First-principles data

Within scalar-relativistic ωB97M-V, an isolated Li⁰–Au⁰ atom pair (lowest state found, impact parameter b = 0, vs. E_cm) (remark: not checked against measurements) is found to have a distance of closest approach at 1 eV of 1.546 angstrom, a distance of closest approach at 3 eV of 1.443 angstrom, a distance of closest approach at 10 eV of 1.245 angstrom, a distance of closest approach at 30 eV of 1.015 angstrom, a distance of closest approach at 100 eV of 0.758 angstrom and a distance of closest approach at 300 eV of 0.545 angstrom. an isolated Zn⁰–Sn⁰ atom pair (lowest state found, impact parameter b = 0, vs. E_cm) was studied in scalar-relativistic r2SCAN (remark: not checked against measurements), where its distance of closest approach at 1 eV equals 2.004 angstrom, its distance of closest approach at 3 eV equals 1.856 angstrom, its distance of closest approach at 10 eV equals 1.622 angstrom, its distance of closest approach at 30 eV equals 1.377 angstrom, its distance of closest approach at 100 eV equals 1.111 angstrom and its distance of closest approach at 300 eV equals 0.877 angstrom. Within scalar-relativistic ωB97M-V, an isolated Li⁰–V⁰ atom pair (lowest state found, impact parameter b = 0, vs. E_cm) (remark: not checked against measurements) is found to have a distance of closest approach at 1000 eV of 0.2555 angstrom and a distance of closest approach at 3000 eV of 0.1415 angstrom. a single gas-phase pair of neutral H atoms (lowest state found, impact parameter b = 0, vs. E_cm) was studied in scalar-relativistic Hartree-Fock (remark: not checked against measurements), where its distance of closest approach at 1 eV equals 0.4125 angstrom, its distance of closest approach at 3 eV equals 0.374 angstrom, its distance of closest approach at 10 eV equals 0.2934 angstrom, its distance of closest approach at 30 eV equals 0.1952 angstrom and its distance of closest approach at 100 eV equals 0.0971 angstrom. an isolated Li⁰–Y⁰ atom pair (lowest state found, impact parameter b = 0, vs. E_cm) was studied in scalar-relativistic CCSD(T) (remark: not checked against measurements), where its distance of closest approach at 1 eV equals 1.980 angstrom, its distance of closest approach at 30 eV equals 1.026 angstrom, its distance of closest approach at 100 eV equals 0.725 angstrom, its distance of closest approach at 300 eV equals 0.501 angstrom, its distance of closest approach at 1000 eV equals 0.307 angstrom and its distance of closest approach at 3000 eV equals 0.1764 angstrom. an isolated Sr⁰–Rh⁰ atom pair (lowest state found, impact parameter b = 0, vs. E_cm) was studied in scalar-relativistic Hartree-Fock (remark: not checked against measurements), where its distance of closest approach at 3000 eV equals 0.4724 angstrom. an isolated I⁰–Pt⁰ atom pair (lowest state found, impact parameter b = 0, vs. E_cm) was studied in scalar-relativistic PBE0 (remark: not checked against measurements; lacks spin-orbit coupling, which matters here), where its distance of closest approach at 1 eV equals 1.937 angstrom, its distance of closest approach at 3 eV equals 1.867 angstrom, its distance of closest approach at 10 eV equals 1.720 angstrom, its distance of closest approach at 30 eV equals 1.523 angstrom and its distance of closest approach at 100 eV equals 1.269 angstrom. an isolated Co⁰–Ag⁰ atom pair (lowest state found, impact parameter b = 0, vs. E_cm) was studied in scalar-relativistic CCSD(T) (remark: not checked against measurements; less sure, as one determinant describes the pair poorly), where its distance of closest approach at 30 eV equals 1.337 angstrom and its distance of closest approach at 100 eV equals 1.064 angstrom. Within scalar-relativistic PBE0, an isolated B⁰–Pt⁰ atom pair (lowest state found, impact parameter b = 0, vs. E_cm) (remark: not checked against measurements) is found to have a distance of closest approach at 300 eV of 0.626 angstrom, a distance of closest approach at 1000 eV of 0.4234 angstrom and a distance of closest approach at 3000 eV of 0.2773 angstrom. an isolated pair of neutral Ge and Rh atoms (lowest electronic state found, head-on collision, by centre-of-mass energy) was studied in scalar-relativistic PBE0 (remark: not checked against measurements), where its distance of closest approach at 1 eV equals 1.701 angstrom, its distance of closest approach at 3 eV equals 1.642 angstrom, its distance of closest approach at 10 eV equals 1.510 angstrom, its distance of closest approach at 30 eV equals 1.330 angstrom, its distance of closest approach at 100 eV equals 1.096 angstrom and its distance of closest approach at 300 eV equals 0.859 angstrom. an isolated pair of neutral Sn and Cs atoms (lowest electronic state found, head-on collision, by centre-of-mass energy) was studied in scalar-relativistic PBE0 (remark: not checked against measurements), where its distance of closest approach at 1000 eV equals 0.743 angstrom and its distance of closest approach at 3000 eV equals 0.534 angstrom. an isolated Ne⁰–Cs⁰ atom pair (lowest state found, impact parameter b = 0, vs. E_cm) was studied in scalar-relativistic r2SCAN (remark: not checked against measurements), where its distance of closest approach at 1000 eV equals 0.510 angstrom.